{"formula": "NbW2MoSe8", "sg": "P3m1", "case": "biaxial ε∥ = -1.2%, (0001) plane", "xc": "PBE+D3(BJ)", "out-of-plane strain ε⊥ for the (0001) orientation [%]": 0.460}